Simulation summary

According to hybrid DFT (HSE06), Fe<sub>6</sub>Co (R-3m, no. 166) (at 3 GPa) has a density of states within about 0.2 eV of the Fermi level of 0.433 states/eV per atom, a spin polarisation near the Fermi level of -57.28 % and a largest spin moment on one atom of 2.995 μB.
According to SCAN, Y<sub>2</sub>Pt<sub>4</sub>ZnPb<sub>3</sub> (P-4m2, no. 115) (on the lattice of Y2Pt4ZnGa3) has a density of states within about 0.2 eV of the Fermi level of 0.464 states/eV per atom.
According to DFT-PBEsol, Ti2V2CN3 (Cmmm) has a density of states within about 0.2 eV of the Fermi level of 0.520 states/eV per atom.
According to r2SCAN+D3(BJ), HfTaSnTe<sub>6</sub> (P3m1, no. 156) (-3% uniaxial strain along [1-100]) has a density of states within about 0.2 eV of the Fermi level of 0.440 states/eV per atom, an energy relative to the unstrained cell of 5.965 meV/atom and a uniaxial stress, positive in tension of -2.142 GPa.
At the optB88-vdW level, IrPt2Al4 (C2/m) shows a density of states within about 0.2 eV of the Fermi level of 0.338 states/eV per atom.
According to BEEF-vdW, ordered Ta<sub>0.5</sub>Nb<sub>0.5</sub> (Pmm2, no. 25) has a density of states within about 0.2 eV of the Fermi level of 1.493 states/eV per atom.
According to HSE12s, YGe3 (Cmcm) (+2% biaxial strain in the (100) plane) has a density of states within about 0.2 eV of the Fermi level of 0.309 states/eV per atom.
At the hybrid DFT (HSE06) level, Mo<sub>8</sub>Ni (I4/mmm, no. 139) (on the lattice of V8Ni) shows a density of states within about 0.2 eV of the Fermi level of 0.590 states/eV per atom.
According to r2SCAN+SOC, Nb<sub>3</sub>GaN (Cmcm, no. 63) (-1.6% biaxial strain in the (001) plane) has a density of states within about 0.2 eV of the Fermi level of 0.473 states/eV per atom.
According to r2SCAN+SOC, CeGa (R-3m, no. 166) has a density of states within about 0.2 eV of the Fermi level of 1.082 states/eV per atom.
According to hybrid DFT (HSE06), Y<sub>2</sub>ZrIr<sub>3</sub> (P4/mmm, no. 123) has a density of states within about 0.2 eV of the Fermi level of 0.296 states/eV per atom.
At the PBEsol+SOC level, BaYFeNiO<sub>5</sub> (P4mm, no. 99) (remark: doubtful) shows a density of states within about 0.2 eV of the Fermi level of 0.473 states/eV per atom, a largest spin moment on one atom of 3.378 μB and a largest orbital moment on one atom, in size of 0.082 μB.
At the DFT-PBEsol level, Ba<sub>2</sub>Cu<sub>4</sub>Sn<sub>3</sub>Bi (P-4m2, no. 115) (on the lattice of Ba2Pd4Sn3Bi) shows a density of states within about 0.2 eV of the Fermi level of 0.475 states/eV per atom.
At the DFT-PBEsol level, Pd6In (R-3) shows a density of states within about 0.2 eV of the Fermi level of 0.872 states/eV per atom.
At the r2SCAN+rVV10 level, CuGa<sub>2</sub>AlO<sub>5</sub> (P3m1, no. 156) shows a density of states within about 0.2 eV of the Fermi level of 0.333 states/eV per atom.
According to DFT (r2SCAN), Mg<sub>2</sub>Cd<sub>3</sub>AuCu<sub>2</sub> (C222, no. 21) has a density of states within about 0.2 eV of the Fermi level of 0.225 states/eV per atom.